Calculated properties

1. Li2ZnSiTe4 [I-4, tetragonal]: r2SCAN+rVV10 cell volume per atom 28.8 Å^3/atom
2. SrY3Si8CN13 [P3, trigonal]: r²SCAN cell volume per atom 11.7 Å^3/atom
3. Na2LuBiTe4 [Imma]: r2SCAN+rVV10 cell volume per atom 31.1 Å^3/atom
4. Hf3WC4 [Cmmm, orthorhombic]: r²SCAN cell volume per atom 11.8 Å^3/atom
5. HgPdF6 [R-3, rhombohedral]: r2SCAN+rVV10 cell volume per atom 13.4 Å^3/atom
6. Nb6Tc7Al [R-3]: r²SCAN cell volume per atom 15.7 Å^3/atom
7. SrIn2As2 [P6_3/mmc, hexagonal]: HSE cell volume per atom 28.5 Å^3/atom
8. CaV7O8 [Fm-3m, cubic]: r2SCAN+U cell volume per atom 10.5 Å^3/atom